With r2SCAN, we obtain for monoclinic NaTm(SO4)2 in P21/m, #11 a square root of the a-axis mean-square displacement of Na at 298 K of 0.145 Å, a root-mean-square displacement of sodium atoms along b at 298 K of 0.100 Å, a root-mean-square displacement of sodium along the c axis at 298 K of 0.182 Å, a square root of the a-axis mean-square displacement of Tm at 298 K of 0.088 Å, a root-mean-square displacement of thulium atoms along b at 298 K of 0.079 Å and a root-mean-square displacement of thulium along the c axis at 298 K of 0.091 Å.
With r²SCAN+U, we obtain for rhombohedral Ni2FeNbO6 in R3, #146 (at T = 600 K) a force from third-order IFCs as % of that from second-order IFCs at classical thermal displacements of 22, a % of heat-carrying phonon scattering from 4ph processes of 9 and a percentage of lattice thermal conductivity from wave-like tunnelling of 16.